Computed values

## Rb3NaSc2Cl9 (space group #164)
r²SCAN+rVV10 results
volume per atom: 26.9 Å³ per atom

## Ag$_2$Ti$_4$O$_9$ (space group C2/m, #12)
r2SCAN meta-GGA results
avg. Bader vol. (Ag): 20.1 Å3
avg. Bader vol. (Ti): 7.1 Å3
avg. Bader vol. (O): 13.1 Å3